r2SCAN predicts that orthorhombic BiCa<sub>2</sub>Sb<sub>2</sub> in #71 ((100)-plane biaxial strain: +2.4%) has a maximum first-shell Sb–neighbour separation r<sub>max</sub> of 3.515 Å and a strain perpendicular to the (100) plane of -2.221 %.

HSEsol gives Sc2IrAg in Fm-3m a near-Fermi-level density of states (DOS, window half-width ≈ 0.2 eV) of 0.404 states/eV per atom and a mean Fermi velocity ⟨v<sub>F</sub>⟩ of 6.394 10⁵ m/s.

PBEsol gives LaCuOS in Cmme (remark: without LO-TO splitting) an ω<sub>max</sub>(Γ) of 468 cm^-1.

HSEsol+SOC predicts that Zr4CdGa in I422 (-1% uniaxial strain along [110]) has a near-Fermi-level density of states (DOS, window half-width ≈ 0.2 eV) of 0.647 states/eV per atom, an E(ε) − E(0) of 0.929 meV atom⁻¹ and a uniaxial normal stress (compression negative) of -1.314 GPa.

rVV10 gives trigonal Cr<sub>2</sub>WO<sub>8</sub> in #164 a formation enthalpy of -2.02 eV atom⁻¹.

mBEEF predicts that tetragonal InAg<sub>2</sub>Pt in #119 has a near-Fermi-level density of states (DOS, window half-width ≈ 0.2 eV) of 0.323 states/eV per atom and a mean Fermi velocity ⟨v<sub>F</sub>⟩ of 10.90 10⁵ m/s.

LDA gives orthorhombic MgCa in #65 (remark: doubtful: the cell and its end members may not have kept one structure) a mixing energy relative to Mg and Ca in the P63/mmc structure of -105.7 meV atom⁻¹.

HISS predicts that tetragonal AuTa<sub>4</sub> in #87 ((110)-plane biaxial strain: +1%) has a mean atomic volume of 18.0 Å3/atom.